Calculated properties

- α-quartz silica, complex of a sodium interstitial defect and zirconium at the silicon position, charge +1, atom: Zr with 4 O at 1.92 to 1.98 Å, part of the defect: DFT (r2SCAN) ground-state partial charge on zirconium from Bader analysis 2.65 e
- Si at the Σ3(111)[11̄0] coherent twin boundary in fcc Cu, substituting for Cu, 1.51 solute atoms per nm²: DFT (r2SCAN) (remark: the solute's site lies off the boundary plane) shortest Si-Cu contact 2.52 Å, Bader charge on the silicon solute 0.09 e, expansion normal to the boundary relative to the clean boundary 0.00 Å
- 5-cation-layer unsupported (011) slab of polar Pmn2_1 HfO₂, indexed on a 3.4 × 5.1 × 3.8 Å cell, with 2 H2O taken up on each face per 43 Å² cell, faces named by its polarization as cut: one-shot HSE06 on r2SCAN+rVV10 orbitals and geometries (remark: not checked against measurements; the film left that phase as it relaxed, and what it became depends on the search) surface excess energy per unit area relative to the parent crystal and gaseous H₂O at 0 K, averaged over both sides -0.177 J m⁻², excess energy over the bulk monoclinic (P21/c) polymorph and free H₂O molecules at 0 K 88.2 meV per cation
- H-covered GaN(0001), with one Si atom in the nearest like top site that isn't bonded to the site, reaction H* + H* → H2(g) (recombinative desorption) at two neighbouring top atoms (Ga-H and Ga-H), H on three top atoms in four, 1.05 nm² cell: ωB97M-V//r2SCAN+rVV10 (remark: r2SCAN+rVV10 missed its lab check on barriers) activation energy 2.29 eV, reverse barrier from the adsorbed products 0.19 eV
- hydrogenated amorphous silicon carbonitride (a-SiCN:H, 21 at.% H, Si₄₆N₃₂C₂₆H₂₈ cell), one CH4 molecule, at one cell's lowest site, centred 2.46 Å from the nearest atom of the undisturbed glass, closest contact H to H 2.21 Å: PBE0-D3(BJ) on r2SCAN+rVV10 geometries (remark: not checked against measurements; the glass is a bond-switching model; for the intact gas, which may also react with the glass) energy of solution from the gas phase (negative if energetically favourable) -0.42 eV
- InGaZnO₄ quenched into the amorphous state at 3 K ps⁻¹, H atom (of a hydroxyl; nearest O at 0.993 and 1.71 Å; its O has Ga at 1.97 Å (which has 4 O), In at 2.23 Å (5 O), In at 2.58 Å (6 O)) at interstitial H (charge -1; as a hydroxyl; nearest metals Ga at 2.3 Å, Ga at 2.5 Å, In at 2.7 Å, In at 2.9 Å and Ga at 2.9 Å): DFT (r2SCAN) (remark: such values missed their lab check, which had only other elements; a learned potential made the glass; it may ionize in a larger cell; metals trap two of the electrons, and in HSE06 such forms are almost never as stable as charge +1; includes a lasting rearrangement of the glass) electric quadrupole coupling constant C_Q of the ²H nucleus 0.214 MHz, EFG asymmetry parameter η 0.08
- the gas-phase reaction Ca(NMe2)2 → CaH(NMe2) + MeN=CH2: transition-state theory on ωB97M-V//PBE0-D3(BJ) (remark: not checked against measurements; the saddle lies below the separated products) log10 of the HPL rate constant k∞ in s⁻¹ at 200 °C 2.1, log10 of the HPL rate constant k∞ in s⁻¹ at 300 °C 5.1, log10 of the HPL rate constant k∞ in s⁻¹ at 400 °C 6.7
- amorphous phase of In-Ga-Zn-O with 1:1:4 cation stoichiometry, Zn atom (bonded to 4 O at 1.96 to 2.05 Å), defect-free, quenched sample 3: DFT (r2SCAN) (remark: such values missed their lab check; a learned potential made the glass) QCC C_Q for Zn-67 19.6 MHz, EFG asymmetry parameter η 0.54
- an isolated pair of neutral Se and Ag atoms, lowest electronic state found, spin-unrestricted: scalar-relativistic PBE0 (remark: unlike r2SCAN's) net number of unpaired spins at a separation of 0.35 Å 3
- SiBrI₃(ads) on Si-terminated WSi₂(112), tetragonal phase: rev-vdW-DF2 (remark: this method missed its lab check; an adsorbate has partly split; some starts fell apart, so it may be short-lived) surface binding energy of the adsorbate, Eb (negative if bound) -2.13 eV, formation energy referenced to gas-phase HBr, SiH₄, HI and H₂ -4.87 eV
- AlSb [F-43m], P on Sb's site, neutral: r2SCAN + T-matrix (remark: not checked against measurements) phonon frequency at the scattering resonance 3.2 THz
- 4H-SiC [P63mc], Co on Si's site, in its lowest form at each charge: hybrid DFT (HSE06) (remark: the spin is unsure; not checked against measurements) change in defect formation energy at -1.5% volumetric strain under hydrostatic deformation, charge state -1, Fermi level at the VBM 82 meV, change in defect formation energy at +1.5% volumetric strain under hydrostatic deformation, charge state -1, Fermi level at the VBM -82 meV, ΔE_form (-2% biaxial strain, (001) plane, q = -1, EF at VBM) 98 meV, ΔE_form (+2% biaxial strain, (001) plane, q = -1, EF at VBM) -302 meV, formation enthalpy change of the defect in charge state -1 with uniaxial loading along [100] to -1% strain, preferred orientation, Fermi energy at the valence-band edge -45 meV, formation enthalpy change of the defect in charge state -1 with uniaxial loading along [100] to +1% strain, preferred orientation, Fermi energy at the valence-band edge -85 meV
- electron-impact fragmentation of C₃F₃ gas into the positive ion CF₂⁺ and the negative ion C₂F⁻, parent molecule: trifluoropropargyl radical: PBE0-D3(BJ)//ωB97X-D3(BJ) (remark: not checked against measurements) thermochemical threshold Eth(0 K) 12.53 eV
- sapphire (alumina), cobalt at the aluminum position, with the pure elements as reservoirs: r2SCAN with HSE06 band edges (remark: not checked against measurements) E_form (EF at midgap) 5.11 eV, energetically most favorable charge state, Fermi level halfway between VBM and CBM -1 e
- the gas-phase reaction Si3H8 → Si(SiH3)2 + H2: PBE0-D3(BJ) magnitude of the imaginary frequency at the transition state 612 cm^-1, shortest Si-H distance in the transition state (breaking bond) 1.577 Å, longest Si-H distance in the transition state (breaking bond) 1.656 Å, d(H-H) of the forming bond in the transition state 1.018 Å
- pseudomorphic Ta film on Al(110): RPBE (remark: the same calculation in r2SCAN+rVV10 missed its lab check on wetting) ΔE per atom for adding monolayer 1 from unstrained bulk metal (< 0 for wetting) 1.11 eV, incremental formation energy per atom of layer 2 vs. unstrained bulk metal -0.06 eV, incremental formation energy per atom of layer 3 vs. unstrained bulk metal 0.23 eV, formation energy of the first monolayer per unit area, from the bulk metal and the bare substrate 1.53 J m⁻², adsorption energy per atom of the first monolayer, free-atom reference (positive = exothermic) 6.36 eV, first-monolayer subsurface energy relative to the surface overlayer, per atom (negative if burial is favoured) -1.45 eV
- substitutional Hf at the Ru site 4.3 Å below the Al-terminated RuAl(100) surface: rev-vdW-DF2 vertical offset of Hf above the highest atoms of the clean substrate -4.25 Å, off-site relaxation distance of hafnium 0.05 Å, distance between Hf and the closest Al atom 2.78 Å, distance between Hf and the closest Ru atom 2.83 Å, q_Bader(Hf) 1.12 e, Δr_max (host atoms) 0.24 Å
- BN [F-43m], interstitial H: DD-RSH-CAM shortest H–N separation, defect charge +1 1.00 Å, shortest H–B separation, defect charge -1 1.17 Å
- ordered Hf₀.₅Zr₀.₅O₂ [Pc, #7], lanthanum at the hafnium position, polar orthorhombic phase, Hf and Zr in alternate (001) planes, charge -1, atom: O with 2 Zr at 2.11 to 2.24 Å, 1 Hf at 2.15 Å and 1 La at 2.43 Å, 2.4 Å from the defect: r2SCAN ΔSCF (remark: such values missed their lab check) ΔEB(O 1s) relative to the same site in the perfect lattice -0.49 eV, O 1s core-level binding energy shift relative to the average over O sites in the perfect crystal -0.26 eV, initial-state contribution to the O 1s core-level shift relative to the same site in the perfect crystal -0.43 eV, core-hole screening component of the oxygen 1s XPS chemical shift vs. the same crystallographic site in the defect-free crystal -0.06 eV
- amorphous In₂O₃, In atom (bonded to 6 O; to 5 O without the defect; 3.84 Å from the defect) at an O vacancy holding one H (charge +1; as H on metal; the missing O was bonded to 4 In; nearest metals In at 2.2 Å, In at 2.2 Å, In at 2.4 Å, In at 2.6 Å and In at 3.6 Å): DFT (r2SCAN) (remark: not checked against measurements; a learned potential made the glass; includes a lasting rearrangement of the glass; without the cell's charged background, about 0.2 eV higher per unit of positive charge; with the core hole its sign may differ) initial-state contribution to the In 1s binding energy shift from the average over In atoms in the defect-free film -0.01 eV, initial-state contribution to the In 1s binding energy shift, referenced to the same atom with no defect present -0.15 eV
- bare Ru(0001), reaction [C5H14NSi]* + Hf(OtBu)4 → OtBu* + [C5H14NSi]Hf(OtBu)3* (Hf(OtBu)4 = tetrakis(tert-butoxo)hafnium) at a full inhibitor layer of (dimethylamino)trimethylsilane (bound by SiMe3(NMe2) → SiC5H14N* + ½ H2; 1.9 per nm²), 1.57 nm² cell, gas at 10 Pa: transition-state theory on r2SCAN+rVV10 (remark: not checked against measurements; a structure isn't fully relaxed; from a constrained structure, not a true saddle; the final products' energy is unknown; with estimated vibrations) log10 of the net rate per site in s⁻¹ at 150 °C, ignoring competing reactions -30.8, log10 of the net rate per site in s⁻¹ at 250 °C, ignoring competing reactions -26.0, log10 of the net rate per site in s⁻¹ at 350 °C, ignoring competing reactions -22.6
- charge-compensated Ca-doped tetragonal Hf₀.₅Zr₀.₅O₂ (P42/nmc) with Ca on 6.25% of cation sites and vacancies on 3.12% of O sites, clamped to the polar phase's (001) plane at -2% biaxial strain, in its own lowest orientation, one quasi-random Hf15Zr15Ca2O62 cell: DFT-PBEsol (remark: the same calculation in r2SCAN+rVV10 missed its lab check; the tetragonal cell is distorted, and is tetragonal only on average) mean static k value at fixed strain 30.4, out-of-plane static permittivity at constant strain, with the four-fold axis perpendicular to the film 25.7, ε_min^S (static, smallest principal value) 24.7, intermediate principal static dielectric constant at constant strain 28.5, highest principal static k value at fixed strain 38.0
- otherwise H-terminated Si(110), band of the wag of H bonded to two Si (one mode per cell) at the reacting site after the step Si2H5* → SiH* + SiH4(g) (at two bonded surface atoms (Si-Si2H5 and Si-H)), 1.3 nm² cell: rev-vdW-DF2 (remark: not checked against measurements; the product may have lower forms) integrated IR absorption intensity per cell, polarised along the surface normal 0.1 km/mol
- zinc-blende GaAs [F-43m], Sr on Ga's site: hybrid DFT (HSE06) (remark: not checked against measurements) zero-phonon energy for electron capture at a centre of charge 0 0.84 eV, Franck-Condon shift dFC for capture of an electron by a center of charge 0 0.43 eV, mean phonon energy Eph for capture of an electron by the 0 charge state 17 meV, Huang–Rhys factor (lower bound) for electron capture in the 0 charge state 25.3, configuration-coordinate crossing-point barrier for electron capture by the 0 charge state 0.10 eV, Eem (radiative e⁻ capture, initial charge 0) 0.42 eV
- bare TiC(100) versus amorphous SiO2 with 4.1 OH per nm², initial uptake of HfCl4 after the inhibitor (dimethylamino)trimethylsilane (100 Pa; a layer with a one-molecule gap in each cell wherever it stays), precursor at 10 Pa: transition-state theory on optB88-vdW//r2SCAN+rVV10 (no better than guessing on published processes) (remark: r2SCAN+rVV10 missed its lab check on sticking probabilities; first steps on ideal surfaces, not a film's selectivity; one patch of a glass that a learned potential made; the slab has a lower form; this approach missed its lab check on selectivity; uptake on SiO2 may be too high; uptake on TiC(100) may be too high) log10 of the uptake rate on TiC(100) over that on SiO₂ at 150 °C 0.4, log10 of the uptake rate on TiC(100) over that on SiO₂ at 250 °C 1
- single Li atom on freestanding pristine monolayer HfS₂ in the 1T phase: RPBE on r2SCAN+rVV10 geometries (remark: the same calculation in r2SCAN+rVV10 missed its lab check; may not be converged) ETS (through-sheet penetration, free atom = 0) 1.04 eV
- bare TiN(100) surface versus an amorphous Al₂O₃ surface with 7.2 OH per nm², initial uptake of tetrakis(dimethylamido)molybdenum after the inhibitor aniline (100 Pa; a layer with a one-molecule gap in each cell wherever it stays), precursor at 10 Pa: transition-state theory on optB88-vdW//r2SCAN+rVV10 (no better than guessing on published processes) (remark: r2SCAN+rVV10 missed its lab check on sticking probabilities; first steps on ideal surfaces, not a film's selectivity; one patch of a glass that a learned potential made; the slab has a lower form; this approach missed its lab check on selectivity; uptake on TiN(100) is rough) log10 of the uptake rate on TiN(100) over that on Al₂O₃ at 150 °C -19.9
- polar orthorhombic (Pca21) Hf0.5Zr0.5O2 with Sc on 12.5% of the cation sites and compensating vacancies on 3.12% of the O sites, (111) film at +2% biaxial strain, one quasi-random Hf14Zr14Sc4O62 cell: r2SCAN+rVV10 (remark: the polar phase is strongly distorted) mean qB(Sc) 2.12 e, mean qB(Hf) 2.73 e, mean qB(Zr) 2.69 e, mean qB(O) -1.36 e
- Pd2Si [P-62m], randomly placed Si vacancies, 12.2 per 100 lattice sites, or 37% of the Si sites, atoms at rest, averaged over directions: r2SCAN + Kubo-Greenwood on PBEsol geometries (remark: not checked against measurements; part may come from the host's own distortion; the lattice partly rebuilt itself on relaxing; a cell changed shape, which a film might not allow) residual (zero-temperature) resistivity 91.2 μΩ-cm, residual electrical resistivity normalized by defect concentration 7.5 μΩ cm per % of sites
- the product complex of the gas-phase ligand exchange MoOF4 + SiH2Cl2 → MoOClF3 + SiH2ClF, singlet: ωB97X-D3(BJ) molar entropy at 298 K and 1 bar referenced to the isolated reactants -142.4 J/(mol K), net Hirshfeld charge on the first reactant moiety -0.05 e
- V_O defect in amorphous In-Ga-Zn oxide, In/Ga/Zn = 3/2/1, 174-atom sample no. 5, Fermi level at the conduction band minimum, against ½O2: DFT (r2SCAN) (remark: a learned potential made the glass; not checked against measurements) formation energy at the most stable site in charge state +2 2.07 eV, formation energy at the most stable site in charge state 0 2.66 eV
- gas-phase dissociative electron attachment e⁻ + IrCp(CO)(py) → Ir(CO)(py) + Cp⁻, py: pyridine: ωB97M-V//ωB97X-D3(BJ) (remark: not checked against measurements) thermochemical threshold Eth(0 K) 1.29 eV